DFT results

Within r2SCAN meta-GGA, orthorhombic Au-Cu-Al compound AuCuAl [Ama2] is found to have a unit cell dimension a of 4.496 angstrom, a unit-cell edge length b of 4.649 angstrom and a cell length c of 8.242 angstrom.
monoclinic Na2Li2ZrS4 (sodium lithium zirconium sulfide) [C2/m] was studied in HSE06 hybrid DFT, where its ΔEf equals -1.5 eV atom⁻¹.
Within HSE06 hybrid DFT, triclinic SnAg2SrS3Se [P1] is found to have a calculated largest spacing between adjacent energy levels near the Fermi level of 1.064 eV and a calculated HOMO-LUMO gap of 1.064 eV.
tetragonal Ti-Mo-Ir compound Ti4MoIr3 [I4/mmm] was studied in MGGAC, where its DOS within ~0.2 eV of EF equals 0.507 states/eV per atom.